Calculated properties

formula	space group	case	method	band gap of the bands used, in HSE06 with spin-orbit coupling [eV]
Si₂BP	I-42d, no. 122	temperature: 900, bands: hse06, carriers: electrons, doping: 19	r2SCAN's bands fitted to HSE06's (with spin-orbit coupling)	0.92